First-principles data

r2SCAN+rVV10 run on Gd,Ge-codoped polar orthorhombic (Pca2_1) ZrO2 with Gd on 6.25% and Ge on 3.12% of the cation sites and compensating vacancies on 1.56% of the O sites, unstressed, one Zr29Gd2GeO63 SQS, +P to −P along the lowest unconstrained path located, 32 f.u. switched (remark: not checked against measurements; its saddle is one of uniform reversal) finished: transition-state energy for polarization switching, relative to the initial polar state = 25.8 meV per formula unit
DFT-PBEsol run on polar orthorhombic (Pca21) ZrO2 with Mg on 3.12% of the cation sites and compensating vacancies on 1.56% of the O sites, (111) film at +3% biaxial strain, one quasi-random Zr31MgO63 cell, lowest unconstrained path found for polarization reversal in 32 formula units (remark: not checked against measurements; the polar phase is strongly distorted) finished: transition-state energy for polarization switching, relative to the initial polar state = 13.1 meV per formula unit
r2SCAN+rVV10 run on La,Al-codoped polar orthorhombic (Pca2_1) Hf0.5Zr0.5O2 with La on 3.12% and Al on 3.12% of the cation sites and compensating vacancies on 1.56% of the O sites, zero pressure, single Hf15Zr15LaAlO63 SQS realization, uniform (no nucleation or domain walls) switching via Pbcm with through-plane O displacement past the cations (remark: not checked against measurements) finished: transition-state energy for polarization switching, relative to the initial polar state = 140.6 meV per formula unit, relative energy of the reversed state (initial state = 0, dopants not redistributed) = 4.4 meV per formula unit, Ps along c (ΔP/2) = 67.6 μC/cm²
DFT-r2SCAN run on wurtzite AlN alloyed with Sc at 50% of the cation sites, Al24Sc24N48 SQS (one configuration), (0001) film strained biaxially by +2%, homogeneous +P to -P or reverse switching through the layered hexagonal structure (remark: not checked against measurements) finished: transition-state energy for polarization switching, relative to the initial polar state = 28.5 meV per formula unit, relative energy of the reversed state (initial state = 0, dopants not redistributed) = 1.2 meV per formula unit